Computed values

Compound  Symmetry  Theory  Remark  Calculated electronic band gap [eV]
C9H9ClCuN5  P-1  HSE  -  3.79
PtVSe4  Cm  HSE  -  0.70
Hg3CdSe4  Pmn21  HSE  -  0.29
BaSmTcN4  P2_1/m  HSE  4f levels left out  2.67
YPtGe2  Cmcm  r²SCAN  -  0.00
BaPtPb3  I4mm  r²SCAN  -  0.00
C11H9N5S  P-1  HSE  -  2.54
NaTl4I5  Immm  r²SCAN+rVV10  -  2.32
FeNb3(PO4)6  R3  HSE  -  4.43
AcGaSe2  P21/m  HSE  -  2.28
V2O3F3  P1  HSE  -  2.93
Rb2LiBrF6  Pmmn  r²SCAN  -  3.55
Pt2SbTe3  P-3m1  HSE  -  0.00
CsPuSn2Br8  P-1  HSE  -  2.96
YPt4Zn8  I4/mmm  r²SCAN  -  0.00
Ba7Pd(BO3)6  R-3  HSE  -  3.01